Calculations on WSbBr (P-6m2) with MACE-MPA-0 (machine-learned potential) (remark: doubtful: it includes the strain energy of another functional's geometry) yield a heat of formation of 0.29 eV/atom.
Calculations on Al5C3N (P6_3mc) with PBEsol yield a heat of formation of -0.38 eV/atom.
Calculations on Cs2PtI3F3 (Fmm2) with PET-MAD-S 1.6 (machine-learned potential) yield a heat of formation of -1.67 eV/atom.
Calculations on Ta6VSiC4 (P-6m2) with r2SCAN yield a heat of formation of -0.53 eV/atom.
Calculations on YFe4Al8 (I4/mmm) with r2SCAN (remark: doubtful: it includes the strain energy of another functional's geometry) yield a heat of formation of -0.39 eV/atom.
Calculations on In5Ga3P8 (C2) with AM05 yield a heat of formation of -0.06 eV/atom.
With WC, we obtain for HfMo2N3 (P6_3/mmc) (remark: doubtful: it includes the strain energy of another functional's geometry) a heat of formation of -0.87 eV/atom.
Calculations on cassiterite (tin(IV) oxide) with optB86b-vdW (remark: doubtful: it includes the strain energy of another functional's geometry) yield a heat of formation of -1.86 eV/atom. In experiments on SnO2 (P42/mnm), the formation enthalpy is -579 kJ/mol (298 K).
With LDA, we obtain for Mg3STe2 (I-4m2) (remark: doubtful: it includes the strain energy of another functional's geometry) a heat of formation of -1.02 eV/atom.
With WC, we obtain for Ir2PtNiGe4 (Pm) (remark: doubtful: it includes the strain energy of another functional's geometry) a heat of formation of -0.41 eV/atom.
Calculations on TaNb5P6 (Cm) with PET-MAD-S 1.6 (machine-learned potential) yield a heat of formation of -1.09 eV/atom.
Calculations on a 2D sheet of ordered AlSe0.5S0.5 with PBE yield a heat of formation of -0.79 eV/atom.